{"formula": "YPdZnGa2", "sg": "I-4m2, #119", "xc": "r²SCAN", "absorptive part of the interband relative permittivity at 0.5 eV": 62, "absorptive part of the interband relative permittivity at 0.75 eV": 34, "absorptive part of the interband relative permittivity at 1 eV": 29, "absorptive part of the interband relative permittivity at 1.25 eV": 20, "absorptive part of the interband relative permittivity at 1.5 eV": 13, "absorptive part of the interband relative permittivity at 2 eV": 7.5}
{"formula": "SrGa2Sb2O7", "sg": "R32", "xc": "r2SCAN shifted to the HSE06 gap", "ordinary refractive index at 589 nm": 1.94, "refractive index for 589 nm light polarised parallel to the c-axis": 1.83}
{"formula": "C4H5N9Zn", "sg": "P2_1/c, #14", "xc": "r2SCAN+rVV10", "rigidity modulus [GPa]": 6.7, "Young modulus [GPa]": 17.6, "Poisson's ratio (μ)": 0.31, "crystal density [g/cc]": 1.97, "hydrostatic bulk modulus [GPa]": 12.9, "universal anisotropy": 1.9}
{"formula": "V2SiTe4", "sg": "P2_1/c, #14", "xc": "r2SCAN+rVV10", "hole eff. mass (18° from bc-plane normal) [m₀]": 1.5, "hole effective mass along b [m₀]": 3.0, "mh at 18° to [001] [m₀]": 3.6}
{"formula": "SrSnSe2", "sg": "Pmc2_1, #26", "xc": "r2SCAN+rVV10", "hydrostatic bulk modulus [GPa]": 37.8}
{"formula": "Sc5Hf3N8", "sg": "R-3m, #166", "xc": "r²SCAN", "absorption cross section per unit volume of a small sphere in water from 400 to 700 nm [μm²/μm³]": 33, "absorption cross section per unit volume of a small sphere in water from 700 to 1350 nm [μm²/μm³]": 7.5}
{"formula": "ZrFe4In", "sg": "F-43m, #216", "xc": "r²SCAN", "zirconium site moment [Bohr magnetons]": -0.69, "iron site moment [Bohr magnetons]": 2.61, "indium site moment [Bohr magnetons]": -0.09}
{"formula": "K2CaPu3O12", "sg": "P-1", "xc": "r2SCAN+U", "hull distance [meV per atom]": 61, "crystal density [g/cc]": 6.01}
{"formula": "KLiSnF4", "sg": "P21/m", "xc": "r²SCAN", "hull distance [meV per atom]": 75, "energy of cohesion [eV per atom]": 4.08, "crystal density [g/cc]": 3.34, "formation energy E_f calculated with spin–orbit coupling (SOC) [eV per atom]": -2.764}
{"formula": "KTa2Te4", "sg": "C2/m", "xc": "r2SCAN+rVV10", "CIE L*": 63, "redness (a*)": 1, "CIE b*": -2, "C* (CIELAB color)": 2}
{"formula": "KNaFe2Br6", "sg": "C2/c, #15", "xc": "r2SCAN+U+rVV10", "critical temperature for antiferromagnetic order [K]": 11, "molecular-field ordering temperature [K]": 31, "TCW [K]": -35, "energy span of the magnon dispersion [meV]": 4.1, "maximum magnon velocity [km s⁻¹]": 2.3, "magnon velocity (minimum) [km s⁻¹]": 0.70}
{"formula": "HfTiFeRu", "sg": "P4mm, #99", "case": "recoil-free γ-ray resonance absorption by ruthenium-99", "xc": "r²SCAN", "ruthenium isomer shift referenced to metallic ruthenium [mm/s]": 0.01, "e²qQ for Ru [mm/s]": 0.08, "principal component of the electric field gradient at the ruthenium site [×10²¹ V/m²]": 1.04, "EFG asymmetry (Ru)": 0.00}
{"formula": "Cu3TeS2", "sg": "C2/m, #12", "xc": "r²SCAN", "bare conduction-electron plasma energy Ep [eV]": 2.65, "smallest principal value of unscreened ħω_p [eV]": 2.11, "lowest plasmon frequency [eV]": 18.10, "LSPR quality factor −ε′/ε″ (λ = 633 nm)": 0.22, "percentage of solar radiation absorbed by an opaque slab [%]": 51, "visible light transmittance of a 10 nm film [%]": 52}
{"formula": "Cs3RbNp2Se6", "sg": "C2/m", "xc": "r2SCAN+rVV10", "net spin moment [μ_B/atom]": 0.00}
{"formula": "La3ZnSi2", "sg": "Pnma, #62", "xc": "r²SCAN", "net spin moment [μ_B/atom]": 0.16}
{"formula": "PbMnO3", "sg": "P2/c", "xc": "r2SCAN+U+rVV10", "partial DOS of Pb 6s states at EF per eV and Pb atom": 0.10, "partial DOS of Pb 6p states at EF per eV and Pb atom": 0.068, "partial DOS of Mn 3d states at EF per eV and Mn atom": 0.57, "partial DOS of O 2p states at EF per eV and O atom": 0.28}
{"formula": "ZrCoIrGa", "sg": "F-43m, #216", "xc": "r²SCAN", "450 nm reflectance [%]": 47, "550 nm reflectance [%]": 44, "633 nm reflectance [%]": 42, "650 nm reflectance [%]": 42}
{"formula": "LaY4Al5", "sg": "P4/mmm", "xc": "r²SCAN", "formation energy [eV per atom]": -0.43}
{"formula": "C6H6CuIN2O", "sg": "P21/c", "xc": "r2SCAN+rVV10", "unsigned quadrupole coupling constant (QCC) of O [MHz]": 8.52, "highest zero-field quadrupole resonance frequency of the O nuclei [MHz]": 2.48, "principal component of the electric field gradient at the iodine site [×10²¹ V/m²]": 26.4, "EFG asymmetry (I)": 0.96, "unsigned quadrupole coupling constant (QCC) of I [MHz]": 439, "highest zero-field quadrupole resonance frequency of the I nuclei [MHz]": 117}
{"formula": "Ba2SnOF6", "sg": "Cc, #9", "xc": "r²SCAN", "linear pressure coefficient of Eg [meV/GPa]": 68.6, "calculated band-gap deformation potential dE_g/d ln V [eV]": -4.05, "calculated derivative of the smallest direct gap with respect to ln V [eV]": -4.70, "hydrostatic bulk modulus [GPa]": 59.0}
{"formula": "LaMg4Ni2", "sg": "P4_2/mnm, #136", "xc": "r²SCAN", "density of states at the Fermi energy [per eV per atom]": 0.50}
{"formula": "Co4Al13", "sg": "C2/m, #12", "xc": "r²SCAN", "partial DOS of Co 3d states at EF per eV and Co atom": 0.36, "partial DOS of Al 3p states at EF per eV and Al atom": 0.13}
{"formula": "Ce2NiPdGe4", "sg": "Amm2, #38", "xc": "r²SCAN", "formation energy [eV per atom]": -0.79}
{"formula": "Sr3Mo2N6", "sg": "Imm2", "xc": "r²SCAN", "4d-projected electron count per Mo site in the occupied bands": 3.8, "centroid of the occupied Mo 4d PDOS (E_VBM = 0) [eV]": -3.59, "2p-projected electron count per N site in the occupied bands": 4.2, "centroid of the occupied N 2p PDOS (E_VBM = 0) [eV]": -2.15}